DFT results

BeNaB3O6 [Pna21], (110) slab, O-terminated, with Na beneath, from the bulk band edges by DFT (r2SCAN) → electron affinity (EA) 1.8 eV
VSbO5 [C2/c], (100) surface, ending in O over O and VSbO, from the bulk band edges by hybrid DFT (HSE06) → electron affinity (EA) 6.0 eV